{"compound": "Pb6SSe3Te2", "space_group": "P3m1, No. 156", "method": "MACE-MPA-0 (machine-learned potential)", "remark": "without LO-TO splitting", "top optical phonon [cm-1]": 212}
{"compound": "In2Al5As5Sb2", "space_group": "Cm, No. 8", "system": "cell parameters taken from Ga2Al5As5Sb2", "method": "PET-OMAD-S (machine-learned potential)", "remark": "without LO-TO splitting", "top optical phonon [cm-1]": 385}